DFT results

Task: estimate the r2SCAN+U result for AgFeOF2 (space group Pmma).
Answer: max. atomic moment 3.86 μB, magnetisation μ0M 0.00 T and energy change from FM to the most stable non-FM ordering -244 meV per magnetic atom

Task: estimate the r²SCAN result for Na2EuO3 (sodium europium oxide) (space group Cmmm, orthorhombic).
Answer: max. atomic moment 5.77 μB, magnetisation μ0M 0.67 T, abs(P(EF)) 100 % and energy change from FM to the most stable non-FM ordering 3 meV per magnetic atom

Task: estimate the r²SCAN result for Cu2CdO3 (copper cadmium oxide) (space group Pmmn, orthorhombic).
Answer: max. atomic moment 0.54 μB, magnetisation μ0M 0.00 T and energy change from FM to the most stable non-FM ordering -113 meV per magnetic atom

Task: estimate the r²SCAN result for LiGdSe2 (space group R-3m).
Answer: max. atomic moment 6.99 μB, magnetisation μ0M 0.00 T and energy change from FM to the most stable non-FM ordering -1 meV per magnetic atom

Task: estimate the r2SCAN+U result for MgFeO2 (space group I41/a).
Answer: max. atomic moment 3.46 μB, magnetisation μ0M 1.19 T and energy change from FM to the most stable non-FM ordering 3 meV per magnetic atom

Task: estimate the r²SCAN result for NpReB4 (neptunium rhenium boride) (space group Cmmm, orthorhombic).
Answer: max. atomic moment 2.97 μB, magnetisation μ0M 0.00 T, abs(P(EF)) 0.0 % and energy change from FM to the most stable non-FM ordering -18 meV per magnetic atom

Q: What does r²SCAN give for EuMgTcH6 (europium magnesium technetium hydride) (space group F-43m, cubic)?
A: The max. atomic moment is 6.34 μB, the magnetisation μ0M is 0.79 T, the abs(P(EF)) is 100 % and the energy change from FM to the most stable non-FM ordering is 26 meV per magnetic atom.

Q: What does r²SCAN give for Ho2NiPt7 intermetallic (space group Pm, monoclinic) (remark: 4f moments left out)?
A: The max. atomic moment is 0.91 μB, the magnetisation μ0M is 0.00 T, the abs(P(EF)) is 0.0 % and the energy change from FM to the most stable non-FM ordering is -15 meV per magnetic atom.